First-principles data

When La2Rh4ZnGa3 intermetallic (P-4m2, no. 115) is calculated with DFT (PBEsol), the density of states within about 0.4 eV of the Fermi level is 0.494 states/eV per atom.
We ran DFT-LDA on Ta2Pt (I4/mcm) and found that its density of states within about 0.2 eV of the Fermi level is 0.742 states/eV per atom.
When the ordered Rb0.5Na0.5HgBr3(11-20) surface (R-3, no. 148) (slab thickness = 10.7 Å) is calculated with HSE12s+SOC (remark: doubtful: the cells may differ in a second way, such as a distortion that only some of them made, so their differences needn't come from the stated change), the electron affinity is 3.72 eV.
When neutral antisite gallium on the lithium sublattice in lithium zinc gallium selenide LiZn2GaSe4 (I-42m, no. 121) (cell size N_atoms = 40) is calculated with vdW-DF3-opt1, the calculated widest gap near the Fermi level is 1.045 eV and the calculated gap between filled and empty levels is 0.382 eV.
When the neutral indium vacancy (site 1 of 6) in In6P2AsSb3 (Pmm2, no. 25) (24-atom supercell, elemental reference states) is calculated with r²SCAN+SOC (remark: doubtful: it includes the strain energy of another functional's geometry), the defect formation energy is 4.30 eV.
We ran rev-vdW-DF2 on Al2SnIBr5 (P1) and found that its energy of formation is -1.08 eV/atom.
When PtAu5Cu6 intermetallic (Immm, no. 71) is calculated with EAM (force field), the shear modulus (Hill average) is 38.19 GPa, the Young's modulus (Hill average) is 104.2 GPa, the Poisson's ratio (Hill average) is 0.364, the longitudinal speed of sound in a polycrystal is 3.414 km/s, the transverse speed of sound in a polycrystal is 1.579 km/s and the elastic Debye temperature is 219.2 K.
When a (110) slab of NiAu4 intermetallic (I4/m, no. 87) (slab thickness = 13.4 Å) is calculated with mBEEF, the density of states within about 0.2 eV of the Fermi level is 0.556 states/eV per atom.
When a neutral C interstitial in MgB2C2 (Pnnm) (60-atom cell) is calculated with r²SCAN+rVV10, the calculated widest gap near the Fermi level is 0.827 eV and the calculated gap between filled and empty levels is 0.140 eV.
We ran PBEsol+DMFT on Fe3Co3Pt intermetallic (I4mm, no. 107) and found that its largest lasting moment of a d shell in the paramagnet is 2.269 μB and its largest instantaneous moment of a d shell is 2.592 μB.
When the neutral platinum vacancy in RhPt2 intermetallic (I4/mmm, no. 139) (in the platinum-rich limit, using a cell of 27 atoms) is calculated with PET-OMAD-S (machine-learned potential), the defect formation energy is 1.42 eV.
We ran HSE06 hybrid DFT on neutral antisite hafnium on the iron sublattice in Hf2Mn3Fe intermetallic (R-3m, no. 166) (24-atom supercell, elemental reference states) (remark: doubtful: it includes the strain energy of another functional's geometry) and found that its defect formation energy is 2.23 eV.
We ran TASK on a (010) slab of barium gallium tin antimonide BaGaSnSb3 (P21/m, no. 11) (slab thickness = 4.5 Å) and found that its electron affinity is 2.71 eV.
We ran OFR2 on zinc on the gallium site in RuPdGaAl intermetallic (F-43m, no. 216) (1 of 8 replaced) (remark: doubtful: it includes the strain energy of another functional's geometry) and found that its substitution energy is -0.04 eV.
When the neutral palladium vacancy (4-fold site) in lanthanum palladium zinc germanide La2Pd3ZnGe4 (P-4m2, no. 115) (30-atom supercell, elemental reference states) is calculated with DFT (PBEsol), the defect formation energy is 2.02 eV.
When hafnium on the magnesium site in CaIrO3-type MgSiO3 (1 of 12 replaced) is calculated with r²SCAN+D3(BJ), the substitution energy is 4.24 eV.